SrMoO4 in C2/c, Zr substituting for Mo, 1 in 4 | BEEF-vdW | total spin moment per cell: 2 μ_B | largest single-site spin moment (m_max): 0.522 μ_B
MgMoF6 in C2/m | PBE0 | calculated widest DOS gap near the Fermi level E_F: 3.317 eV | calculated HOMO-LUMO gap: 3.030 eV | largest single-site spin moment (m_max): 1.278 μ_B
chalcopyrite As2GeZn | hybrid DFT (HSE06) | calculated widest DOS gap near the Fermi level E_F: 1.040 eV | calculated HOMO-LUMO gap: 1.040 eV; vs lab value: band gap = 1.15 eV (chalcopyrite, 300 K)
Mn2RuC6N6 in P-31m, neutral Mn vacancy, 30-atom cell | DFT (PBEsol) (remark: doubtful) | calculated widest DOS gap near the Fermi level E_F: 0.877 eV
BaRuY3, (001) slab, about 13 Å thick (on the ordered crystal's own axes) | DFT (PBEsol) | mean density of states in a window of roughly ±0.2 eV centred on E_F: 1.107 states/eV per atom
Cl2O2Pb2Zn in C2/m, atomically thin sheet, 1 layer | DFT (LDA) | CBM depth below vacuum: 2.9 eV
Cu3Ge in P63/mmc | PBEsol+D3(BJ) (remark: doubtful: it includes the strain energy of another functional's geometry) | ΔH_f: 0.0 eV per atom
ordered LaTe0.5Se0.25S0.25 in P2/m | DFT (r2SCAN) | average volume per atom: 31 Å³ per atom
B2Ti2W, (100) slab, about 9 Å thick (on the ordered crystal's own axes), with Zr for the outermost Ti | DFT (r2SCAN) | calculated band gap: 0.0 eV
Ag3Cu4 in I4/mmm, Ni_Ag (12-fold site), 1 in 15 | DFT (r2SCAN) | mean density of states in a window of roughly ±0.4 eV centred on E_F: 0.305 states/eV per atom
Cu2GeS2Se in Imm2 | DFT (LDA) | mean density of states in a window of roughly ±0.2 eV centred on E_F: 0.056 states/eV per atom
Ir2Mo in Cmcm | hybrid DFT (HSE06) | calculated band gap: 0.0 eV
cubic KO3Ta, As_Ta, 12.5% As | hybrid DFT (HSE06) | calculated widest DOS gap near the Fermi level E_F: 3.167 eV | calculated HOMO-LUMO gap: 3.167 eV; vs lab value: KO3Ta (Pm-3m): band gap = 3.5 eV (n-type)
ScIr6Si4 in P-6m2, As substituting for Si (6-fold site), 1 in 12 | DFT (PBEsol) | mean density of states in a window of roughly ±0.4 eV centred on E_F: 0.349 states/eV per atom
AuInCr4S8 in F-43m, neutral S vacancy (next to 3 Cr and 1 In), 28-atom cell | DFT (PBEsol) | mean density of states in a window of roughly ±0.4 eV centred on E_F: 0.218 states/eV per atom | spin polarisation of the electronic states near the Fermi level: 78.97 % | total spin moment per cell: 23.93 μ_B | largest single-site spin moment (m_max): 2.811 μ_B
La2Pd2PAsO2 in P4mm, Si substituting for As, 1 in 4 | DFT (r2SCAN) | mean density of states in a window of roughly ±0.4 eV centred on E_F: 0.357 states/eV per atom